Simulation summary

Crystal, Case, Functional, Remark, Result
a Si dangling bond (backed by three N) with added S near the interface of SiO2 on Si3N4, 6.8 Å into the amorphous Si3N4 from interface 1, HSE06 hybrid DFT, one site in one model; a lower structure may be missing; the passivant also bonds to other atoms; this method missed its lab check, defect level (+1/-1) above EV of a-Si3N4 2.26 eV; defect level (-1/-3) above EV of a-Si3N4 3.07 eV
interstitial H atom in the vicinity of the a-Al2O3/a-Si3N4 interface, "amorphous Al2O3 layer, 0.5 Å away from interface 2, bonded to 1 oxygen when the charge is +1 and to 2 aluminum when it is -1", r2SCAN meta-GGA, one site in one model; its depth differs with its charge; the same calculation in HSE06 missed its lab check, defect level (+1/-1) above EV of a-Si3N4 1.12 eV